Simulation summary

Crystal	Space group	System	lab value	Method	Remark	E_f [eV per atom]
MoSi (molybdenum silicide)	Pnma, #62	-	-	DFT-r2SCAN	-	-0.23
RbTlF2 (rubidium thallium fluoride)	Amm2, #38	SL with (m, n) = (1, 1)	-	rev-vdW-DF2	-	-2.24
Zr6Al2BC	Fm-3m, #225	SL with (m, n) = (1, 1)	-	DFT-HSE06	doubtful: it includes the strain energy of another functional's geometry	-0.55
Co2HfSiGe	I4mm, #107	SL with (m, n) = (1, 1)	-	BEEF-vdW	-	-0.54
PdNiGe	P4/nmm	-	-	DFT-PBEsol	-	-0.51
Zr4SeS	C2/m, #12	-	-	DFT-PBEsol	-	-1.04
VCrN (vanadium chromium nitride)	P31m, #157	SL with (m, n) = (1, 1)	-	PET-OMat-S (machine-learned potential)	-	-0.73
Nb3Ta2Mo2	R-3m	-	-	DFT-HSE06	-	-0.12
HfFe4Zn	F-43m	-	-	SevenNet-l3i5 (machine-learned potential)	-	-0.20
Sc3InS6 (scandium indium sulfide)	R3, #146	-	-	rSCAN	doubtful: it includes the strain energy of another functional's geometry	-1.83
CsLaCdS3 (cesium lanthanum cadmium sulfide)	Cmcm, #63	-	-	TPSS	doubtful: it includes the strain energy of another functional's geometry	-1.51
Rh-Pt-Ga compound RhPt2Ga2	Cmmm, #65	-	-	PET-OMat-S (machine-learned potential)	-	-0.52
Zr-Tl-Cd compound ZrTl3Cd3	R3m, #160	SL with (m, n) = (2, 2)	-	DFT-HSE06	-	-0.02
Ti3Ge (titanium germanide)	Pm-3n, #223	-	-	DFT-r2SCAN	-	-0.44
Zn2Hg4TeSSe4	Cm	2 + 2 superlattice	-	DFT-PBEsol	-	-0.32
Ti-Ta-Ru-Ni compound TiTaRuNi3	R3m, #160	-	-	r²SCAN+rVV10	doubtful: it includes the strain energy of another functional's geometry	-0.26
Sr2Pt4SnGeSi2	P-4m2, #115	SL with (m, n) = (1, 1)	-	DFT-HSE06	doubtful: it includes the strain energy of another functional's geometry	-0.93
LaRhBN	P4/nmm	-	-	DFT-PBEsol	-	-1.17
fluorite-type CuAl2	Fm-3m	-	CuAl2 (θ, I4/mcm): formation enthalpy = -40.2 kJ/mol	DFT-PBEsol	-	-0.18
Co-Fe-Al compound CoFeAl4	P4/mmm, #123	-	-	DFT-r2SCAN	doubtful	-0.35
HfZrSe2Te2	P-3m1, #164	SL with (m, n) = (2, 2)	-	BEEF-vdW	-	-1.08
La4PTeSe2	P2/m, #10	-	-	DFT-r2SCAN	-	-2.08
HfTiW4N2	P4mm	1 + 1 superlattice	-	DFT-r2SCAN	-	-0.84
TiGeO4	I41/amd, #141	-	-	DFT-r2SCAN	-	-2.45
Ta4Mn3Fe	Pmmm	-	-	DFT-r2SCAN	doubtful: it includes the strain energy of another functional's geometry	-0.08
Zr2TeSe	P21/c, #14	SL with (m, n) = (2, 2)	-	AM05	doubtful: it includes the strain energy of another functional's geometry	-1.10
AgGa3AsPSe2	Pmm2	1 + 1 superlattice	-	DFT-HSE06	-	-0.52
CsGdS2 (cesium gadolinium sulfide)	R-3m, #166	-	-	MACE-MPA-0+D3(BJ) (machine-learned potential)	-	-1.98
AlGaTe3 (aluminum gallium telluride)	Pmm2, #25	SL with (m, n) = (2, 2)	-	DFT-PBEsol	-	-0.30
TiVB2 (titanium vanadium boride)	Pmc21, #26	SL with (m, n) = (2, 2)	-	DFT-r2SCAN	-	-0.89
CdTeSe2	C2/m, #12	-	-	DFT-PBEsol	-	-0.21
Nb-Mo-Ru-Co compound NbMoRu2Co2	P-3m1, #164	SL with (m, n) = (2, 2)	-	MACE-MPA-0 (machine-learned potential)	-	-0.10